## near-interfacial V_O in an amorphous HfO2/InGaZn4O7 bilayer, both layers amorphous, 0.6 Å into the amorphous InGaZn4O7 from interface 1, total charge 0, reaction: the O vacancy + H2 → 2 H on its cations
r2SCAN+rVV10 results
remark: one path at one site in one model; the H2 is bound to the site; the products have a lower arrangement; not checked against measurements
relative energy of the final state (zero: separated neutral site and H2 gas molecule): -0.27 eV

## an O vacancy near the interface of amorphous Al2O3 on amorphous In3GaZn2O8, 2.1 Å into the amorphous Al2O3 from interface 2, total charge 0, reaction: the O vacancy + H2 → 2 H on its cations
RPBE results
remark: one path at one site in one model; may include a change elsewhere in the stack; not checked against measurements
relative energy of the final state (zero: separated neutral site and H2 gas molecule): 0.20 eV